ThRh2In2 [Cmc21] by DFT (r2SCAN) => E_f -0.73 eV/atom
ZrNiGe2 [No. 129], (102) face, no spin by DFT-PBEsol => electron work function 4.32 eV
LaPt5 [P6/mmm], (30-31) surface by DFT (r2SCAN) => electron work function 4.35 eV
BiCdS2Cl [No. 62] by DFT (r2SCAN) => ρ 5.79 g/cm3, formation energy ΔEcp relative to the most competing phases -16 meV atom⁻¹, cohesive energy (E_coh) 2.90 eV/atom
PbTe2 [I4/mcm] by r²SCAN+rVV10 => shear elastic modulus 18 GPa, modulus of elasticity in tension 47 GPa
MnRh5Zn6 [No. 71] by DFT (r2SCAN) => E_f -0.45 eV/atom
TiV2O4 [P-1], element: Li by derived from the filling of voids (a learned potential's choice of filling) => specific capacity Q at full Li insertion 121 mAh/g
Sc2Ti2O7 [No. 12], ion: O, by: vacancy, directions: 1 by r²SCAN (on a learned potential's structures, which DFT didn't relax again where its forces were small, with any size correction from that potential's own relaxations) (remark: here with no correction for the supercell's size) => activation energy for oxygen migration by the vacancy mechanism along the most favourable path 1.19 eV
BaAuGa [No. 198], (210) face by DFT (r2SCAN) => surface energy per unit area 0.78 J m-2
gamma′-Pt3Al, Vac_Pt⁰ defect by r²SCAN with the RPA's correction => platinum vacancy energy E_vac with the random-phase approximation (RPA) correction 1.85 eV
Ca6SnO8 [No. 225] by DFT (r2SCAN) => shear elastic modulus 71 GPa, modulus of elasticity in tension 174 GPa
Ti3Ni4 [No. 148] by DFT (r2SCAN) => shear elastic modulus 40 GPa, modulus of elasticity in tension 112 GPa
PbZrO4 [No. 13] by G0W0 from r²SCAN (with r²SCAN's spin-orbit coupling added) => theoretical direct QP gap (G₀W₀+SOC) 3.54 eV, theoretical offset of the smallest direct gap above the band gap in G0W0 with SOC 0.15 eV
AgCuHgSiSe4 [No. 82] by DFT (r2SCAN) => magnetic moment 0.00 μB per atom
ordered AlSb0.25As0.75 [No. 215] by r²SCAN+rVV10 => shear elastic modulus 41 GPa, modulus of elasticity in tension 102 GPa
Hf5ZrN6 [No. 12] by DFT (r2SCAN) => magnetic moment 0.00 μB per atom
hexagonal perovskite Ba3MgIr2O9 by DFT (r2SCAN) => volume per atom 13.7 A^3/atom
LiNiVO4 [Imma] by hybrid DFT (HSE06) => magnetic moment 0.00 μB per atom
NbRh3Al2 [No. 123], (103) face by the study of adsorption in HSE06+D4 (starting from r²SCAN's structures) => energy change on hydrogen adsorption using the HSE06 hybrid functional with Grimme's D4 dispersion -1.25 eV, energy change on sulfur adsorption using the HSE06 hybrid functional with Grimme's D4 dispersion -3.48 eV, E_ads(H) − E_ads(S) (HSE06+D4) 2.22 eV
Nb5Bi [No. 65] by DFT (r2SCAN) => ρ 9.80 g/cm3, formation energy ΔEcp relative to the most competing phases 55 meV atom⁻¹, cohesive energy (E_coh) 5.72 eV/atom, N(EF) 0.76 per eV per atom
CoNi7Si8 [No. 2], S_i defect by DFT (r2SCAN) (remark: with one Si atom pushed out of its site, with the framework broken) => single-atom sulfur binding energy in the host -3.07 eV
HgGa4As4S [No. 160] by r²SCAN+rVV10 => E_f -0.41 eV/atom
LaSc7Al24N32 [No. 35] by r²SCANh => E_f -1.54 eV/atom
SnSi2As3 [No. 12] by optB86b-vdW => volume per atom 24.6 A^3/atom
ScHf3N2 [No. 194], Vac_N⁰ defect, N-rich by DFT (r2SCAN) => formation energy 3.74 eV
TiNb5C4 [C2/m], (100) surface by the study of adsorption in HSE06 (starting from r²SCAN's structures) => Ead of H using HSE06 -1.21 eV, Ead of N using HSE06 -4.25 eV, HSE06 adsorption energy difference ΔE_H* − ΔE_N* 3.041 eV
LaZn4 [I4/mmm] by r²SCAN+rVV10 => theoretical E_gap 0.00 eV
Sr2RhO3 [No. 71] by hybrid DFT (HSE06) => theoretical E_gap 1.41 eV
LiTl2Er2W4O16 [No. 1] by r²SCAN+U => volume per atom 13.0 A^3/atom
Sr2La2O5 [No. 63] by DFT (r2SCAN) => magnetic moment 0.00 μB per atom
MgSn(AsO4)2 [No. 12] by hybrid DFT (HSE06) => electron Fermi-surface complexity factor calculated with the HSE06 hybrid functional 1, smallest principal electron effective mass (HSE06) 0.32 m_e, me* (HSE06, heaviest direction) 0.48 m_e, minimum vertical separation between the two lowest conduction bands near the CBM (HSE06) 2.92 eV, assured electron complexity factor (HSE06) 1, assured conduction-band density of states effective mass at the HSE06 level 0.40 m_e
AgCuVO4 [No. 62] by r²SCAN+U => theoretical Eg (direct) 1.13 eV